Simulation summary

With the study of a defect in HSE06 (with r2SCAN's lattice and size correction), we obtain for Mo on Sn's site in Ca6SnO8 (space group Fm-3m) an EC − ED (HSE06) of 1.64 eV, a defect acceptor charge transition level (CTL) relative to EV from the HSE06 hybrid functional of 4.10 eV and a HSE06 trap depth of the deepest defect level, relative to the nearest band edge of 2.37 eV. Calculations on Te on the Sb site in monoclinic Bi3SbTe6 (space group P21/m, No. 11) with the study of a defect in HSE06 (with r2SCAN+rVV10's lattice and size correction) yield an EC − ED (HSE06) of 0.39 eV and a defect acceptor charge transition level (CTL) relative to EV from the HSE06 hybrid functional of 0.57 eV. With the study of a defect in HSE06 (with r2SCAN's lattice and size correction), we obtain for Br on O's site in SnSiO3 (space group P2/c) an EC − ED (HSE06) of 1.07 eV, a defect acceptor charge transition level (CTL) relative to EV from the HSE06 hybrid functional of 2.40 eV and a HSE06 trap depth of the deepest defect level, relative to the nearest band edge of 1.07 eV. With the study of a defect in HSE06 (with r2SCAN+rVV10's lattice and size correction), we obtain for substitutional Ge on the Sb site in orthorhombic SbAsSe3 (space group Pnma, No. 62) an EC − ED (HSE06) of 0.77 eV, a defect acceptor charge transition level (CTL) relative to EV from the HSE06 hybrid functional of 0.23 eV and a HSE06 trap depth of the deepest defect level, relative to the nearest band edge of 0.23 eV.